Calculations on a (001)-oriented film of In₂HfO₅ (about 11 Å thick (on the ordered crystal's own axes), with V for the outermost In) with TASK yield a conduction band minimum below the vacuum level of 3.30 eV.